Simulation summary

At the PBEsol level, the band of the O-H stretch of weakly hydrogen-bonded OH bonded to Si (the higher in wavenumber of 2 such; 2 modes per cell) at the reacting site before the step O-HfCl3* + glycol → O-HfCl2(OCH2CH2OH)* + HCl (earlier: HfCl4 binds at O-H and loses Cl as HCl) on hydroxylated α-cristobalite SiO$_2$(101) (single silanols, 4.9 OH/nm²) (1.6 nm² cell) shows an average length of the bonds undergoing the stretching vibration of 0.978 Å.